Calculated properties

## Sc-Ir-Ga compound Sc3Ir2Ga9 in Immm, orthorhombic
r²SCAN results
CIELAB lightness L*: 80
CIELAB a*: -2
CIELAB b*: 3
chroma C*: 4

## Ca2IrP2 (calcium iridium phosphide) in C2/m, monoclinic
r²SCAN results
electronic density of states N(EF) with SO coupling: 0.36 per eV per atom
SOC-corrected cohesive energy: 4.56 eV per atom

## TlPaWO6 (thallium protactinium tungsten oxide) in Imma, orthorhombic
r²SCAN results
W–O nearest-neighbor distance: 1.91 angstrom
Pa–O nearest-neighbor distance: 2.17 angstrom
Tl–O nearest-neighbor distance: 2.64 angstrom

## Zr3CoAs2 (zirconium cobalt arsenide) in Pnma, orthorhombic
r²SCAN results
average atomic basin volume of zirconium from Bader analysis: 15.8 Å3
average atomic basin volume of cobalt from Bader analysis: 14.8 Å3
average atomic basin volume of arsenic from Bader analysis: 22.8 Å3

## Rb2MgZnP2 in Ibam
r²SCAN+rVV10 shifted to the HSE06 gap results
calculated blueshift of the absorption onset from the bandgap: 0.52 eV
absorption threshold for vertical transitions at α = 10 μm⁻¹: 3.06 eV
direct optical absorption coefficient α at λ = 589 nm: 0.15 per μm
maximum theoretical PV efficiency for a 0.5-micrometer-thick absorber (direct absorption only): 12.5 %

## BaLa2MgRu in P4/mmm
r²SCAN results
worst-axis ρ0λ: 28.0 ×10⁻¹⁶ Ω m²

## WRu3 in I4/mmm
r²SCAN results
NN Ru–Ru separation: 2.71 angstrom
W–Ru nearest-neighbor distance: 2.71 angstrom

## RbLiSO4 in P21/c, monoclinic
r²SCAN results
K0: 34 GPa